When Ca1 Co2 Si3 in Cmcm, orthorhombic is calculated with DFT-r2SCAN, the mean interband ε2 from 800 to 2500 nm is 29. We ran DFT-r2SCAN on Fe4RhPt in F-43m and found that its permittivity at 633 nm (ε1) is 1.6 and its permittivity at 633 nm (ε2) is 27. When Br1 Ca2 Ni1 O3 in P4/nmm, tetragonal is calculated with r²SCAN+U+rVV10, the interband ε2 (3 eV) is 2.6 and the interband ε2 (5 eV) is 0.93. We ran DFT-r2SCAN on Ga5 In6 Sn1 in C2/m, monoclinic and found that its formation energy is 0.1 eV/atom.